Computed values

With r2SCAN+D3(BJ), we obtain for monoclinic MgV₂I₆ [C2/m] a mean bond length between the I site and its 3 nearest neighbours of 2.869 angstrom.